{"compound": "amorphous mixed oxide of indium, gallium and zinc in the atomic proportions 1:2:1", "system": "O atom (bonded to 1 In, 2 Ga and 1 Zn; 3.29 Å from the defect) at an O vacancy holding one H (charge +1; as H on metal; the missing O was bonded to 2 In, 1 Ga and 1 Zn; nearest metals Zn at 2.0 Å, In at 2.2 Å, In at 2.3 Å, Ga at 2.5 Å and In at 3.3 Å)", "method": "HSE06 on r²SCAN geometries", "remark": "such values missed their lab check; a learned potential made the glass", "¹⁷O NMR quadrupolar coupling parameter C_Q [MHz]": -2.51}
{"compound": "amorphous In-Ga oxide (In:Ga = 1:2)", "system": "O atom (bonded to 1 In and 2 Ga; 2.74 Å from the defect) at interstitial H (charge -1; as H on metal; nearest metals Ga at 1.7 Å, In at 1.9 Å, In at 2.4 Å, Ga at 2.9 Å and Ga at 3.4 Å)", "method": "HSE06 on r²SCAN geometries", "remark": "such values missed their lab check; a learned potential made the glass; usually not the lowest form at this charge", "¹⁷O NMR quadrupolar coupling parameter C_Q [MHz]": 5.62}
{"compound": "amorphous In-Zn oxide (In:Zn = 1:2)", "system": "O atom (bonded to 1 In and 3 Zn at 1.89 to 2.12 Å), defect-free, quenched sample 7", "method": "HSE06 on r²SCAN geometries", "remark": "such values missed their lab check; a learned potential made the glass", "¹⁷O NMR quadrupolar coupling parameter C_Q [MHz]": -1.13}
{"compound": "amorphous indium-gallium oxide (1:5 In:Ga)", "system": "O atom (bonded to 1 In and 3 Ga; to 3 Ga without the defect; 2.76 Å from the defect) at interstitial H (charge -1; as a hydroxyl; nearest metals In at 2.5 Å, Ga at 2.6 Å, Ga at 2.6 Å, In at 3.0 Å and Ga at 3.2 Å)", "method": "r2SCAN", "remark": "such values missed their lab check; a learned potential made the glass; metals trap two of the electrons, and in HSE06 such forms are almost never as stable as charge +1", "¹⁷O NMR quadrupolar coupling parameter C_Q [MHz]": -3.37, "EFG tensor asymmetry": 0.60}
{"compound": "amorphous mixed oxide of indium, gallium and zinc in the atomic proportions 3:2:1", "system": "O atom (bonded to 2 In and 1 Ga; 1.71 Å from the defect) at interstitial H (charge +1; as a hydroxyl; nearest metals In at 2.4 Å, In at 2.6 Å, Ga at 3.0 Å, In at 3.1 Å and In at 3.3 Å)", "method": "HSE06 on r²SCAN geometries", "remark": "such values missed their lab check; a learned potential made the glass", "¹⁷O NMR quadrupolar coupling parameter C_Q [MHz]": 1.60}
{"compound": "amorphous gallium-zinc oxide (2:1 Ga:Zn)", "system": "O atom (bonded to 2 Ga and 1 Zn; 3.77 Å from the defect) at interstitial H (charge -1; as a hydroxyl; nearest metals Ga at 2.5 Å, Zn at 2.5 Å, Zn at 2.5 Å, Ga at 3.0 Å and Ga at 3.0 Å)", "method": "r2SCAN", "remark": "such values missed their lab check; a learned potential made the glass; metals trap two of the electrons; includes a lasting rearrangement of the glass", "¹⁷O NMR quadrupolar coupling parameter C_Q [MHz]": 5.08, "EFG tensor asymmetry": 0.15}
{"compound": "amorphous InGaZnO₄ quenched at 3 K/ps", "system": "O atom (bonded to 1 In, 1 Ga and 2 Zn; 2.81 Å from the defect) at an O vacancy holding one H (charge -1; as H on metal; the missing O was bonded to 2 In and 1 Zn; nearest metals In at 1.8 Å, In at 1.9 Å, Zn at 2.2 Å, Ga at 3.3 Å and Zn at 3.5 Å)", "method": "r2SCAN", "remark": "such values missed their lab check; a learned potential made the glass; it may ionize in a larger cell; metals trap two of the electrons, and in HSE06 such forms are almost never as stable as charge +1", "¹⁷O NMR quadrupolar coupling parameter C_Q [MHz]": 2.61, "EFG tensor asymmetry": 0.74}
{"compound": "amorphous mixed oxide of indium, gallium and zinc in the atomic proportions 2:3:1", "system": "O atom (bonded to 1 In and 2 Ga; 2.79 Å from the defect) at interstitial H (charge +1; as a hydroxyl; nearest metals Ga at 2.5 Å, In at 2.6 Å, In at 2.8 Å, In at 2.8 Å and In at 3.1 Å)", "method": "HSE06 on r²SCAN geometries", "remark": "such values missed their lab check; a learned potential made the glass", "¹⁷O NMR quadrupolar coupling parameter C_Q [MHz]": 5.19}
{"compound": "amorphous mixed oxide of indium, gallium and zinc in the atomic proportions 10:1:1", "system": "O atom (bonded to 2 In and 1 Ga; 2.51 Å from the defect) at interstitial H (charge -1; as H on metal; nearest metals In at 1.8 Å, Ga at 2.3 Å, In at 2.9 Å, In at 2.9 Å and In at 3.7 Å)", "method": "r2SCAN", "remark": "such values missed their lab check; a learned potential made the glass; usually not the lowest form at this charge", "¹⁷O NMR quadrupolar coupling parameter C_Q [MHz]": 5.06, "EFG tensor asymmetry": 0.59}
{"compound": "amorphous indium-gallium oxide (1:1 In:Ga)", "system": "O atom (bonded to 2 In and 2 Ga at 1.90 to 2.31 Å), pristine structure from quench run 7", "method": "HSE06 on r²SCAN geometries", "remark": "such values missed their lab check; a learned potential made the glass", "¹⁷O NMR quadrupolar coupling parameter C_Q [MHz]": 2.92}
{"compound": "amorphous mixed oxide of indium, gallium and zinc in the atomic proportions 3:1:1", "system": "O atom (bonded to 3 In and 1 Ga; 3.99 Å from the defect) at an O vacancy holding one H (charge +1; as H on metal; the missing O was bonded to 2 In and 1 Ga; nearest metals Ga at 1.8 Å, In at 2.1 Å, In at 2.6 Å, In at 3.2 Å and In at 3.7 Å)", "method": "LAK on r²SCAN geometries", "remark": "such values missed their lab check; a learned potential made the glass", "¹⁷O NMR quadrupolar coupling parameter C_Q [MHz]": -1.98}
{"compound": "amorphous In-Ga-Zn oxide (In:Ga:Zn = 2:1:3)", "system": "O atom (bonded to 2 In and 2 Zn; 2.46 Å from the defect) at an O vacancy with one H 2.2 Å away (charge -1; as H on metal; the missing O was bonded to 1 Ga and 2 Zn; the metals nearest to the vacant site are In at 1.6 Å, In at 1.8 Å, Ga at 2.5 Å, Zn at 2.6 Å and Zn at 3.2 Å)", "method": "LAK on r²SCAN geometries", "remark": "such values missed their lab check; a learned potential made the glass; the structure isn't a minimum in HSE06; metals trap two of the electrons, and in HSE06 such forms are almost never as stable as charge +1; includes a lasting rearrangement of the glass", "¹⁷O NMR quadrupolar coupling parameter C_Q [MHz]": 1.06}
{"compound": "amorphous gallium-zinc oxide (1:1 Ga:Zn)", "system": "O atom (bonded to 1 Ga and 2 Zn; 2.68 Å from the defect) at interstitial H (charge -1; as H on metal; nearest metals Zn at 1.7 Å, Ga at 1.8 Å, Zn at 3.1 Å, Zn at 3.2 Å and Ga at 3.2 Å)", "method": "LAK on r²SCAN geometries", "remark": "such values missed their lab check; a learned potential made the glass; usually not the lowest form at this charge", "¹⁷O NMR quadrupolar coupling parameter C_Q [MHz]": 4.17}
{"compound": "amorphous indium-zinc oxide (5:1 In:Zn)", "system": "O atom (neighbours In at 2.10 Å (which has 5 O), In at 2.12 Å (5 O), In at 2.30 Å (6 O), In at 2.31 Å (5 O); 2.43 Å from the defect) at an O vacancy (charge 0; the missing O was bonded to 4 In; nearest metals In at 1.9 Å, In at 2.3 Å, In at 2.5 Å, In at 2.7 Å and Zn at 3.1 Å)", "method": "HSE06 on r²SCAN geometries", "remark": "such values missed their lab check; a learned potential made the glass; it may ionize in a larger cell", "¹⁷O NMR quadrupolar coupling parameter C_Q [MHz]": 2.55, "EFG tensor asymmetry": 0.04}
{"compound": "amorphous In-Zn oxide (In:Zn = 1:5)", "system": "O atom (bonded to 1 In and 3 Zn; 3.43 Å from the defect) at interstitial H (charge +1; as a hydroxyl; nearest metals Zn at 2.3 Å, Zn at 2.4 Å, Zn at 2.8 Å, Zn at 2.8 Å and Zn at 2.8 Å)", "method": "r2SCAN", "remark": "such values missed their lab check; a learned potential made the glass; the sign means little, as η is near 1", "¹⁷O NMR quadrupolar coupling parameter C_Q [MHz]": -2.41, "EFG tensor asymmetry": 1}
{"compound": "amorphous In-Ga-Zn oxide (In:Ga:Zn = 2:1:2)", "system": "O atom (bonded to 2 In, 1 Ga and 1 Zn at 1.87 to 2.38 Å), defect-free, quenched sample 5", "method": "r2SCAN", "remark": "such values missed their lab check; a learned potential made the glass", "¹⁷O NMR quadrupolar coupling parameter C_Q [MHz]": 3.57, "EFG tensor asymmetry": 0.48}
{"compound": "amorphous indium-gallium oxide (2:1 In:Ga)", "system": "O atom (bonded to 2 In and 1 Ga; 3.87 Å from the defect) at an O vacancy (charge 0; the missing O was bonded to 2 In and 1 Ga; nearest metals In at 1.9 Å, In at 2.1 Å, Ga at 2.2 Å, In at 3.6 Å and In at 3.6 Å)", "method": "HSE06 on r²SCAN geometries", "remark": "such values missed their lab check; a learned potential made the glass; it may ionize in a larger cell", "¹⁷O NMR quadrupolar coupling parameter C_Q [MHz]": 3.91}
{"compound": "am-In₂O₃", "system": "O atom (bonded to 4 In; 3.12 Å from the defect) at interstitial H (charge -1; as a hydroxyl; nearest metals In at 2.5 Å, In at 2.7 Å, In at 2.8 Å, In at 2.9 Å and In at 2.9 Å)", "method": "r2SCAN", "remark": "such values missed their lab check; a learned potential made the glass; it may ionize in a larger cell; metals trap two of the electrons, and in HSE06 such forms are almost never as stable as charge +1; includes a lasting rearrangement of the glass; the sign means little, as η is near 1", "¹⁷O NMR quadrupolar coupling parameter C_Q [MHz]": 1.72, "EFG tensor asymmetry": 0.94}
{"compound": "amorphous mixed oxide of indium, gallium and zinc in the atomic proportions 1:3:2", "system": "O atom (bonded to 1 In, 1 Ga and 2 Zn; 3.88 Å from the defect) at interstitial H (charge -1; as a hydroxyl; nearest metals Zn at 2.3 Å, Zn at 2.4 Å, Ga at 2.6 Å, In at 2.6 Å and In at 3.0 Å)", "method": "LAK on r²SCAN geometries", "remark": "such values missed their lab check; a learned potential made the glass; metals trap two of the electrons, and in HSE06 such forms are almost never as stable as charge +1", "¹⁷O NMR quadrupolar coupling parameter C_Q [MHz]": 2.12}
{"compound": "amorphous indium-zinc oxide (2:1 In:Zn)", "system": "O atom (bonded to 3 In and 1 Zn; 1.74 Å from the defect) at interstitial H (charge -1; as a hydroxyl; nearest metals In at 2.4 Å, In at 2.5 Å, In at 2.6 Å, Zn at 2.6 Å and In at 2.9 Å)", "method": "LAK on r²SCAN geometries", "remark": "such values missed their lab check; a learned potential made the glass; the structure isn't a minimum in HSE06; it may ionize in a larger cell; metals trap two of the electrons, and in HSE06 such forms are almost never as stable as charge +1; includes a lasting rearrangement of the glass", "¹⁷O NMR quadrupolar coupling parameter C_Q [MHz]": -1.98}
{"compound": "am-Ga₂O₃", "system": "O atom (bonded to 4 Ga; 3.74 Å from the defect) at an O vacancy (charge +2; the missing O was bonded to 3 Ga; nearest metals Ga at 1.9 Å, Ga at 1.9 Å, Ga at 2.0 Å, Ga at 3.1 Å and Ga at 3.2 Å)", "method": "LAK on r²SCAN geometries", "remark": "such values missed their lab check; a learned potential made the glass", "¹⁷O NMR quadrupolar coupling parameter C_Q [MHz]": 2.47}
{"compound": "amorphous In-Ga oxide (In:Ga = 3:1)", "system": "O atom (bonded to 1 In and 2 Ga at 1.87 to 2.09 Å), defect-free, quenched sample 6", "method": "HSE06 on r²SCAN geometries", "remark": "such values missed their lab check; a learned potential made the glass", "¹⁷O NMR quadrupolar coupling parameter C_Q [MHz]": 5.80}
{"compound": "amorphous gallium-zinc oxide (1:2 Ga:Zn)", "system": "O atom (bonded to 1 Ga and 2 Zn at 1.79 to 1.97 Å), pristine structure from quench run 5", "method": "HSE06 on r²SCAN geometries", "remark": "such values missed their lab check; a learned potential made the glass", "¹⁷O NMR quadrupolar coupling parameter C_Q [MHz]": 5.73}
{"compound": "amorphous mixed oxide of indium, gallium and zinc in the atomic proportions 1:4:1", "system": "O atom (bonded to 3 Ga at 1.83 to 2.04 Å), pristine structure from quench run 5", "method": "r2SCAN", "remark": "such values missed their lab check; a learned potential made the glass", "¹⁷O NMR quadrupolar coupling parameter C_Q [MHz]": 4.25, "EFG tensor asymmetry": 0.79}